| compound | symmetry | functional | result |
|---|---|---|---|
| Ra2GdUO6 | Fm-3m | HSE06 hybrid DFT | calculated minimum vertical gap between the valence and conduction bands 4.07 eV |
| AgAu4Pt | Cmmm | r2SCAN meta-GGA | ρλ along the worst axis 14.1 ×10⁻¹⁶ Ω m² |
| AsAuTe | Cm | r2SCAN+rVV10 | V_zz at the As nucleus 5.79 ×10²¹ V/m²; As quadrupolar asymmetry parameter η_Q 0.47; As NQCC (absolute value) 43.5 MHz; highest NQR transition frequency for As 22.5 MHz; V_zz at the Te nucleus 16.9 ×10²¹ V/m²; Te quadrupolar asymmetry parameter η_Q 0.67 |
| I2PaSe2 | C2/m | r2SCAN+rVV10 | energy above the convex hull 48 meV/atom; E_coh 4.13 eV atom⁻¹; mass per unit volume 5.92 g cm⁻³; formation energy per atom including spin-orbit coupling -1.091 eV atom⁻¹ |